{"formula": "single gas-phase pair of neutral Mo and Pd atoms", "case": "lowest electronic state found, relative to the separate atoms", "xc": "scalar-relativistic MP2", "remark": "not checked against measurements", "interaction energy at a separation of 1.6 Å [eV]": 8.679}
{"formula": "loss of one H atom from adsorbed SiH2OH to the Mo(321) surface, leaving SiHOH* and H*", "xc": "harmonic transition-state theory on RPBE//rev-vdW-DF2", "log10 of the forward rate coefficient in s⁻¹ at 200 °C": 13.0, "log10 of the forward rate coefficient in s⁻¹ at 300 °C": 13.1, "log10 of the forward rate coefficient in s⁻¹ at 400 °C": 13.1, "lg(k_rev/s⁻¹) at 300 °C, site-normalised, unit coverages": 8.7}
{"formula": "4H-silicon carbide", "case": "Si-site Ni (NiSi), 4H polytype, charge 0, spin 1, on the hexagonal site of Si, about Cs symmetry, nucleus: Ni with 4 C at 1.95 to 1.97 Å, part of the defect and with the most spin", "xc": "r2SCAN on HSE06 geometries", "remark": "transition-metal guests' couplings missed their lab check; the orbital term is left out, and may be large", "⁶¹Ni anisotropic hyperfine coupling (A_∥ − A_iso)/2 [MHz]": -20.1}
{"formula": "the aqueous cleavage of the Si-N bond of SiF3-NH2 (a cluster model of silicon nitride) by acid hydrolysis with H3O⁺", "case": "3 further explicit waters, etchant at 1 mol/L, associative path", "xc": "ωB97M-V/C-PCM//B3LYP-D4", "remark": "this method missed its lab check; the change with temperature is unreliable; probably too high, as the hydronium must stay beside the bond; ωB97M-V's Si-N barriers are far below those from measured etch rates", "lg(k/s⁻¹) per bond from Eyring theory at 80 °C and c(etchant) = 1 mol/L": 0.5, "lg(k/s⁻¹) per bond from Eyring theory at 160 °C and c(etchant) = 1 mol/L": 0.9}